First-principles data

[r2SCAN+rVV10+SOC] Ni3In7 [Im-3m], magnesium incorporated on the indium sublattice (4-fold site), 1 in 28: density of states within about 0.4 eV of the Fermi level = 0.305 states/eV per atom
[HISS] Hf9Zr3N5F [P1], far pair: density of states within about 0.4 eV of the Fermi level = 0.340 states/eV per atom